Formula	Case	Method	Remark	Result
charge-compensated Gd-doped tetragonal ZrO₂ (P42/nmc) with Gd on 6.25% of cation sites and vacancies on 1.56% of O sites	σ = 0, single SQS configuration, Zr₃₀Gd₂O₆₃	r2SCAN+rVV10	-	effective coordination number around Gd 7.8; mean bond length at Gd sites 2.343 Å; effective coordination number around Zr 6.8; mean bond length at Zr sites 2.158 Å; effective coordination number around O 3.4; mean bond length at O sites 2.168 Å
(Gd, Ta) co-doped monoclinic ZrO₂ (P21/c) with 12.5% Gd and 12.5% Ta on the cation sites	σ = 0, single SQS configuration, Zr₂₄Gd₄Ta₄O₆₄	r2SCAN+rVV10	-	effective coordination number around Gd 6.7; mean bond length at Gd sites 2.279 Å; effective coordination number around Zr 6.7; mean bond length at Zr sites 2.145 Å; effective coordination number around Ta 6.5; mean bond length at Ta sites 2.045 Å
Gd,Ge-codoped t-Hf₀.₅Zr₀.₅O₂ (P42/nmc) with 6.25% Gd and 3.12% Ge on the cation sublattice and 1.56% of O sites vacant for charge compensation	σ = 0, single SQS configuration, Zr₁₅Hf₁₄Gd₂GeO₆₃	r2SCAN+rVV10	-	effective coordination number around Gd 7.9; mean bond length at Gd sites 2.346 Å; effective coordination number around Hf 6.8; mean bond length at Hf sites 2.148 Å; effective coordination number around Zr 6.5; mean bond length at Zr sites 2.143 Å
anatase-type TiO₂ containing 1 interstitial H and 1 Ti-site Gd for every 8 formula units	most favorable arrangement found, P1 symmetry, no external stress	r2SCAN+rVV10	not checked against measurements	effective number of nearest neighbors around Gd 5.8; maximum atomic displacement of Gd relative to its ideal position 0.09 Å; maximum atomic displacement of O relative to its ideal position 0.84 Å; average distance from H to its bonded neighbors 0.974 Å; shortest H–ligand distance 0.974 Å; effective number of nearest neighbors around H 1